First-principles data

We ran r2SCAN+rVV10 on rhombohedral ErHCl [R-3m] and found that its permittivity at 633 nm (ε1) is 7.7 and its permittivity at 633 nm (ε2) is 4.7.